| Compound | Symmetry | System | Theory | Lowest Γ-point phonon frequency excluding acoustic modes (imaginary reported as negative) [cm^-1] | Orientationally averaged electronic relative permittivity εr,∞ | Long-wavelength refractive index n∞ averaged over polarisation directions | Extraordinary minus ordinary refractive index |
|---|---|---|---|---|---|---|---|
| RbLiCl2 | P4/nmm | +2.4% strain along [001], no Poisson relaxation | DFT-PBEsol | 38.32 | 2.588 | 1.609 | -0.023 |